DD-RSH-CAM predicts that a Sc atom occupying a Si lattice site (ScSi) in alpha-quartz silicon(IV) oxide [P3221] (remark: this charge state isn't settled) has a d_min(Sc–O), q = +3 of 1.84 angstrom, a scandium displacement from the lattice site in the +3 charge state of 2.01 angstrom, a d_min(Sc–O), q = +2 of 1.86 angstrom, a scandium displacement from the lattice site in the +2 charge state of 1.88 angstrom, a d_min(Sc–O), q = +1 of 1.85 angstrom and a scandium displacement from the lattice site in the +1 charge state of 1.54 angstrom.